Simulation summary

Calculations on a B atom (in BH2; bonded to 2 H, and to O of the surface) of reacted BH3 (split into BH2 (on O) and H (on Si)) on a-SiO$_2$ functionalized with OH at 4.1 groups/nm² (coverage 0.69 per nm²) with HSE06 ΔSCF on r2SCAN+rVV10 geometries (remark: its lab check passed, but had no case like this; one small patch, and a learned potential made the glass; the surface is metastable, as it has a lower form; other products may be lower) yield an E$_B$(B 1s) (adsorbate-free surface E$_{vac}$ = 0, calibrated to one experimental line) of 197.30 eV.
Calculations on a B atom (bonded to 3 F, and to O of the surface) of intact adsorbed BF3 on silicon (100) surface (2×1) whose dimers each carry one hydrogen atom and one OH group, with all the groups on the same side of the row (coverage 0.85 per nm²) with r2SCAN ΔSCF on r2SCAN+rVV10 geometries (remark: its lab check passed, but had no case like this) yield an E$_B$(B 1s) (adsorbate-free surface E$_{vac}$ = 0, calibrated to one experimental line) of 199.08 eV.
With r2SCAN ΔSCF on r2SCAN+rVV10 geometries, we obtain for a B atom (in B2H4; bonded to 4 H and B) of reacted B2H6 (split into B2H4 (on Ir and O) and 2 × H (on Ir)) on Ir(111), with a quarter layer of O in fcc hollows (2×2) (coverage 0.98 per nm²) (remark: its lab check passed, but had no case like this; other products may be lower) a B 1s core-level binding energy relative to E$_F$ (calibrated against one experimental peak) of 188.03 eV.
Calculations on a B atom (in BH2; bonded to 2 H, and to 4 Mo of the surface) of the adsorbed product of the step BH3 → BH2* + H* on clean Mo(110) surface (coverage 0.89 per nm²) with PBEsol ΔSCF on r2SCAN+rVV10 geometries (remark: its lab check passed, but had no case like this; the product may have lower forms) yield a B 1s core-level binding energy relative to E$_F$ (calibrated against one experimental peak) of 188.49 eV.
With r2SCAN ΔSCF on r2SCAN+rVV10 geometries, we obtain for a B atom (in B2H6; bonded to 4 H) of reacted B2H6 (rearranged) on amorphous Si$_3$N$_4$ (NH$_2$: 4.3 nm⁻², NH: 4.3 nm⁻²) (coverage 0.86 per nm²) (remark: its lab check passed, but had no case like this; one small patch, and a learned potential made the glass; the surface is metastable, as it has a lower form; other products may be lower) an E$_B$(B 1s) (adsorbate-free surface E$_{vac}$ = 0, calibrated to one experimental line) of 192.33 eV.
Calculations on a B atom (bonded to 3 F, and to O of the surface) of intact adsorbed BF3 on a-InGaZnO$_4$ functionalized with OH at 6.9 groups/nm² (coverage 0.86 per nm²) with PBEsol ΔSCF on r2SCAN+rVV10 geometries (remark: its lab check passed, but had no case like this; one small patch, and a learned potential made the glass; the surface is metastable, as it has a lower form; partly dissociated, with a bond stretched by over 18%; a bond of the surface opens) yield an E$_B$(B 1s) (adsorbate-free surface E$_{vac}$ = 0, calibrated to one experimental line) of 198.67 eV.
Calculations on a B atom (in BCl2; bonded to 2 Cl, and to 2 O of the surface) of reacted BCl3 (split into BCl2 (on Al and O) and Cl (on Al)) on bare α-Al2O3(0001) (coverage 0.73 per nm²) with PBEsol ΔSCF on r2SCAN+rVV10 geometries (remark: its lab check passed, but had no case like this; other products may be lower) yield an E$_B$(B 1s) (adsorbate-free surface E$_{vac}$ = 0, calibrated to one experimental line) of 198.64 eV.